Calculated properties

Formula, Symmetry, Case, Method, Remark, Result
rock-salt CsCl, -, "(001) slab, d_slab = 6.9 Å", PBEsol, -, mean distance to the nearest neighbour 3.369 Å; distance between the film's outermost nuclei 3.412 Å; shortest distance between two atoms 3.369 Å
TlCl, No. 225, "(001) slab, d_slab = 6.5 Å", PBE, -, mean distance to the nearest neighbour 2.969 Å; distance between the film's outermost nuclei 3.229 Å; shortest distance between two atoms 2.969 Å
Sb4Se3Te3, No. 6, "2D form, 1L", r2SCAN+D3(BJ), -, mean distance to the nearest neighbour 2.837 Å; height between the outermost atoms 7.397 Å; lattice constant a 4.135 Å; lattice constant b 7.173 Å
NbW2, No. 164, "(10-10) slab, d_slab = 3.9 Å", PBEsol, -, mean distance to the nearest neighbour 2.482 Å; distance between the film's outermost nuclei 2.262 Å; shortest distance between two atoms 2.359 Å
InGaAlP3, No. 156, "(11-20) slab, d_slab = 4.0 Å", PBEsol, -, mean distance to the nearest neighbour 2.326 Å; distance between the film's outermost nuclei 2.704 Å; shortest distance between two atoms 2.281 Å
Bi2Sb2SeTe5, Cm, "sheet, 1 layer", PBE+D3(BJ), -, mean distance to the nearest neighbour 3.024 Å; height between the outermost atoms 7.495 Å; lattice constant a 4.255 Å; lattice constant b 7.364 Å
VNi2, -, "slab cut parallel to the (001) plane, ~8 Å thick, outermost Ni replaced by Ag", PBEsol, -, mean distance to the nearest neighbour 2.457 Å; height between the outermost atoms 7.130 Å; distance from a replaced site to the nearest atom of the rest of the film 2.773 Å
YPt2Ga2, No. 139, "(100) slab, d_slab = 4.1 Å", PBE, -, mean distance to the nearest neighbour 2.525 Å; distance between the film's outermost nuclei 3.341 Å; shortest distance between two atoms 2.470 Å
KBa, Pm-3m, -, PBEsol, doubtful, mean distance to the nearest neighbour 4.389 Å; mean distance from K to its 8 nearest neighbours 4.389 Å
Hg5SSe2Te2, R3m, "(11-20) surface, 9.0 Å film", PBE, -, mean distance to the nearest neighbour 2.639 Å; distance between the film's outermost nuclei 7.752 Å; shortest distance between two atoms 2.495 Å
WGeSi, No. 107, "(110) slab, d_slab = 11.6 Å", PBE, -, mean distance to the nearest neighbour 2.565 Å; distance between the film's outermost nuclei 9.727 Å; shortest distance between two atoms 2.497 Å
PbSi2Ge3, No. 44, "(010) slab, d_slab = 18.4 Å", PBEsol, -, mean distance to the nearest neighbour 2.463 Å; distance between the film's outermost nuclei 17.58 Å; shortest distance between two atoms 2.384 Å
TaWC, No. 156, "(11-20) slab, d_slab = 7.7 Å", PBEsol, -, mean distance to the nearest neighbour 2.091 Å; distance between the film's outermost nuclei 6.187 Å; shortest distance between two atoms 2.035 Å
Sc3In2N5, Immm, "(010) surface, 6.8 Å film", PBEsol, -, mean distance to the nearest neighbour 2.223 Å; distance between the film's outermost nuclei 4.627 Å; shortest distance between two atoms 2.174 Å
FeNiB2, P21/m, "(010) surface, 4.5 Å film", PBEsol, doubtful, mean distance to the nearest neighbour 1.923 Å; distance between the film's outermost nuclei 2.912 Å; shortest distance between two atoms 1.769 Å
β-InSe, -, "2D form, 1L", PBE+D3(BJ), -, mean distance to the nearest neighbour 2.656 Å; height between the outermost atoms 5.385 Å; lattice constant a 4.013 Å
V2B3, No. 63, "(001) slab, d_slab = 8.9 Å", PBE, -, mean distance to the nearest neighbour 1.926 Å; distance between the film's outermost nuclei 7.486 Å; shortest distance between two atoms 1.700 Å
Cs2Te, No. 62, "(001) slab, d_slab = 17.1 Å", PBEsol, -, mean distance to the nearest neighbour 3.675 Å; distance between the film's outermost nuclei 15.13 Å; shortest distance between two atoms 3.587 Å
TiO, No. 189, "(10-10) slab, d_slab = 16.0 Å", PBE, -, mean distance to the nearest neighbour 2.023 Å; distance between the film's outermost nuclei 14.09 Å; shortest distance between two atoms 1.973 Å
MgSn2O3, P21/m, "(010) surface, 6.0 Å film", PBE, -, mean distance to the nearest neighbour 2.065 Å; distance between the film's outermost nuclei 4.152 Å; shortest distance between two atoms 1.957 Å
Pt2GeSi, -, "slab cut parallel to the (010) plane, ~12 Å thick, indexed on the ordered crystal's axes, outermost Ge replaced by Pd", PBE, -, mean distance to the nearest neighbour 2.392 Å; height between the outermost atoms 10.68 Å; distance from a replaced site to the nearest atom of the rest of the film 2.438 Å
RuCo5Ni, No. 8, "(010) slab, d_slab = 6.3 Å", PBE, -, mean distance to the nearest neighbour 2.405 Å; distance between the film's outermost nuclei 4.938 Å; shortest distance between two atoms 2.367 Å
Pb2TeS, No. 123, "(110) slab, d_slab = 6.3 Å", PBE, -, mean distance to the nearest neighbour 2.867 Å; distance between the film's outermost nuclei 3.635 Å; shortest distance between two atoms 2.666 Å
Sn2S3Te, No. 44, "(010) slab, d_slab = 8.0 Å", PBE, -, mean distance to the nearest neighbour 2.593 Å; distance between the film's outermost nuclei 7.757 Å; shortest distance between two atoms 2.496 Å
MoN, -, "slab cut parallel to the (11-20) plane, ~9 Å thick, outermost Mo replaced by Nb", PBE, -, mean distance to the nearest neighbour 2.132 Å; height between the outermost atoms 7.052 Å; distance from a replaced site to the nearest atom of the rest of the film 2.079 Å
t-HfO2, -, "(100) slab, d_slab = 19.7 Å", PBE, -, mean distance to the nearest neighbour 2.056 Å; distance between the film's outermost nuclei 18.55 Å; shortest distance between two atoms 2.017 Å
WP, No. 109, "(110) slab, d_slab = 6.8 Å", PBEsol, -, mean distance to the nearest neighbour 2.354 Å; distance between the film's outermost nuclei 5.785 Å; shortest distance between two atoms 2.279 Å
alpha-quartz GeO2, No. 152, "(0001) slab, d_slab = 7.6 Å", PBEsol, -, mean distance to the nearest neighbour 1.758 Å; distance between the film's outermost nuclei 5.557 Å; shortest distance between two atoms 1.728 Å
HfSeTe, P3m1, "sheet, 2 layers", PBE+D3(BJ), -, mean distance to the nearest neighbour 2.735 Å; height between the outermost atoms 9.768 Å; mean spacing of the layers 6.394 Å
TaAsCl, No. 160, "2D form, 3 layers thick", PBE+D3(BJ), -, mean distance to the nearest neighbour 2.586 Å; height between the outermost atoms 17.76 Å; mean spacing of the layers 6.962 Å
LiAg2Cd, No. 123, "(110) slab, d_slab = 6.8 Å", PBEsol, -, mean distance to the nearest neighbour 2.688 Å; distance between the film's outermost nuclei 5.101 Å; shortest distance between two atoms 2.590 Å
TaWO4, Cmmm, "(010) surface, 10.7 Å film", PBE, -, mean distance to the nearest neighbour 1.982 Å; distance between the film's outermost nuclei 10.02 Å; shortest distance between two atoms 1.890 Å